Computed values

## MnNi7 (Fm-3m)
PBEsol results
lowest zone-center optical phonon frequency (negative if imaginary): 145.6 1/cm

## Sc4MgZn3Sn4 (Imm2)
r2SCAN results
lowest zone-center optical phonon frequency (negative if imaginary): -32.32 1/cm

## ε-indium monoselenide, under uniaxial strain of -1% in the [0001] direction
r2SCAN+D3(BJ) results
lowest zone-center optical phonon frequency (negative if imaginary): 19.22 1/cm

## zirconium disulfide (ZrS2) (Fd-3m)
PBEsol results
lowest zone-center optical phonon frequency (negative if imaginary): 60.04 1/cm

## VW2Mo5 (I4/mmm)
r2SCAN results
lowest zone-center optical phonon frequency (negative if imaginary): 143.2 1/cm

## MgBi2O6 (P42/mnm), +1% biaxial strain in the (001) plane
PBEsol results
lowest zone-center optical phonon frequency (negative if imaginary): 64.79 1/cm

## NbMo3 (P4/mmm)
LDA results
lowest zone-center optical phonon frequency (negative if imaginary): 170.8 1/cm

## Ga7AlN5As3 (P3m1), (0001) biaxial strain, ε∥ = -4.5%, ε⊥ = 0
PBEsol results
lowest zone-center optical phonon frequency (negative if imaginary): -33.69 1/cm

## Ge4SF6 (R3)
rVV10 results
lowest zone-center optical phonon frequency (negative if imaginary): 64.16 1/cm

## Cu2NbAs2 (P-3m1)
WC results
lowest zone-center optical phonon frequency (negative if imaginary): 101.6 1/cm

## Ta2P3 (P-6m2)
vdW-DF results
lowest zone-center optical phonon frequency (negative if imaginary): 99.42 1/cm

## Ba2HfO4 (Pbam)
HSE12 results
lowest zone-center optical phonon frequency (negative if imaginary): 26.32 1/cm

## ruthenium monoboride (RuB) (P-6m2)
PBEsol results
lowest zone-center optical phonon frequency (negative if imaginary): 554.6 1/cm

## Ti2Ge (P63/mmc), on the lattice of Ti2Sn
PET-OMat-S (machine-learned potential) results
lowest zone-center optical phonon frequency (negative if imaginary): 103.2 1/cm

## Sc4SnC2Se (P-6m2)
PBEsol results
lowest zone-center optical phonon frequency (negative if imaginary): 70.02 1/cm
phonon resistivity ρph perpendicular to c at room temperature: 22.11 micro-ohm cm
dimensionless electron–phonon coupling λel-ph: 0.356
average distance an electron travels between collisions at room temperature: 10.32 nm

## Ba2HFBr2 (P-4m2)
r2SCAN results
lowest zone-center optical phonon frequency (negative if imaginary): 74.12 1/cm
mean clamped-ion dielectric constant: 3.373
zero-frequency electronic refractive index (directional average): 1.837
extraordinary minus ordinary refractive index: -0.008

## TaV2Mn (Immm)
PBEsol results
lowest zone-center optical phonon frequency (negative if imaginary): 174.1 1/cm

## CaTlSbBr2Cl4 (C2), under uniaxial strain of -3% in the [001] direction
PBEsol results
lowest zone-center optical phonon frequency (negative if imaginary): 20.18 1/cm
mean clamped-ion dielectric constant: 3.936
zero-frequency electronic refractive index (directional average): 1.984

## CaMg2CdO4 (Cmmm), +1.5% biaxial strain in the (001) plane
PBEsol results
remark: doubtful: two programs disagree under PBEsol
lowest zone-center optical phonon frequency (negative if imaginary): 47.09 1/cm

## Rh2ZnSi2 (P4/mbm)
SevenNet-0 (machine-learned potential) results
lowest zone-center optical phonon frequency (negative if imaginary): 13.65 1/cm

## Au2ZnSiO4 (I-4), at the lattice parameters of Ag2ZnSiO4
PBEsol results
lowest zone-center optical phonon frequency (negative if imaginary): -112.8 1/cm

## SrLaRh2N2 (P-4m2)
PBEsol results
lowest zone-center optical phonon frequency (negative if imaginary): 82.85 1/cm

## Co2MoSi3 (P-4m2)
PBEsol results
lowest zone-center optical phonon frequency (negative if imaginary): 208.6 1/cm

## SrMg2SnSi (I4mm)
PET-OMAD-S (machine-learned potential) results
lowest zone-center optical phonon frequency (negative if imaginary): 84.03 1/cm